Calculated properties

Within r2SCAN+rVV10//rev-vdW-DF2, SiH2I2* on Si-terminated NiSi2(111) precovered by PF3* at 1.7 nm⁻² (surface cell area 1.15 nm²) (remark: the same calculation in rev-vdW-DF2 missed its lab check on clean surfaces; an adsorbed state may be short-lived) is found to have a surface binding energy of the adsorbate, E_b (negative if bound) of -0.58 eV and an adsorption energy difference from the bare surface (positive if weaker) of -0.04 eV.
A complex of substitutional N on the C site and substitutional Be on the Si site in 4H-silicon carbide (lowest formation energy configuration for each q) was studied in HSE06 (remark: not checked against measurements), where its lowest principal value of the defect elastic dipole, q = -1, Fermi energy at the valence-band maximum (expansion positive) equals -7.6 eV, its elastic dipole P_mid (intermediate eigenvalue, positive for outward expansion of the crystal), charge -1, E_F = VBM equals -7.6 eV and its P_1 in the -1 charge state for E_F = E_v (elastic dipole principal values ordered P_1 ≥ P_2 ≥ P_3, positive for dilatation of the crystal) equals -1.3 eV.
Within HISS + one-dimensional multiphonon theory with HSE06 coupling, C on N's site next to interstitial H in beta-Si3N4 [P63/m] (on the N site with 3 Si neighbours at a mean 1.73 Å, net spin 0 μB at charge +2 and 1 μB at charge +1, in a metastable form at charge +1) (remark: one charge is never the lowest (negative U); the pair isn't bound at some charges; one vibration describes it poorly; other routes probably dominate; such values missed their lab check badly, and real capture can be far faster) is found to have a direct MPE electron capture cross section at room temperature (initial charge +2) of 5.1e-22 cm².
An O atom (bonded to 2 Ga; to 3 Ga without the defect; 2.46 Å from the defect) at an O vacancy holding one H (charge -1; as H on metal; the missing O was bonded to 3 Ga; nearest metals Ga at 1.7 Å, Ga at 1.8 Å, Ga at 2.2 Å, In at 3.2 Å and Ga at 3.4 Å) in amorphous In-Ga oxide (In:Ga = 1:5) was studied in r²SCAN (remark: not checked against measurements; a learned potential made the glass; metals trap two of the electrons, and in HSE06 such forms are almost never as stable as charge +1; without the cell's charged background, about 0.2 eV higher per unit of positive charge; with the core hole its sign may differ), where its O 1s binding energy shift in the initial-state approximation, relative to the O mean in the pristine film equals -1.16 eV and its defect-induced initial-state shift in the O 1s binding energy of the same atom equals -1.01 eV.
the splitting of the B(OH)2-OSi(OH)3 cluster (borosilicate glass model) at its B-O linkage by F⁻ in aqueous medium (2 added explicit waters, c(etchant) = 1 mol/L, along the associative path) was studied in r2SCAN-D4/SMD//B3LYP-D4 (remark: this method missed its lab check), where its ΔG(separated reactants → reactant complex) at 25 °C equals -18.9 kJ mol⁻¹, its relative Gibbs energy of TS1 (B-F formation, 25 °C, separated reactants taken as zero) equals 9.2 kJ mol⁻¹, its ΔG_IM relative to the sum of the isolated reactants (adduct intermediate, T = 25 °C) equals -18.3 kJ mol⁻¹, its ΔG of TS2 vs. separated reactants (B–O cleavage, 25 °C) equals 49.2 kJ mol⁻¹ and its Gibbs energy ΔG of the post-reactive complex relative to the reactants at infinite separation (25 °C) equals -15.1 kJ mol⁻¹.
Within PBEsol ΔSCF on r2SCAN+rVV10 geometries, an N atom (bonded to 2 C, and to Hf of the surface) of intact adsorbed pyridine on fluorinated m-HfO2(001) with 7.6 bridging F/nm² (adsorbed at an areal density of 0.95/nm²) (remark: not checked against measurements; one of several forms of this termination; the surface is metastable, as it has a lower form) is found to have a core-level N 1s binding-energy shift relative to N bonded to 2 C in gaseous pyridine of 0.93 eV.
Within DD-PBE0 on r2SCAN geometries, iridium interstitial in amorphous Hf2Si2O5N2 (q = +3, E_F = E_g/2 above the VBM, average of the lowest-energy sites of all cells) (remark: not checked against measurements; a learned potential made the glass) is found to have a solution energy relative to an isolated Ir atom of -2.22 eV.
(001)-oriented polar orthorhombic ZrO2 (space group Pca2_1) between short-circuited (110)-oriented tungsten electrodes (8 cation planes thick, bcc W strained to fit the film, abrupt single-domain model, polarization counted from cubic fluorite, with 1/2 F added for each outermost cation at its top interface, polarized toward the top interface) was studied in HSE06 band edges on the r2SCAN+rVV10 line-up (remark: this method missed its lab check), where its electron Schottky barrier height with polarization pointing away from the interface equals 1.99 eV, its electron Schottky barrier height with polarization pointing toward the interface equals 2.15 eV, its Φ_p (P pointing away from the interface) equals 3.56 eV and its hole barrier Φ_h at the interface with positive bound polarization charge equals 3.40 eV.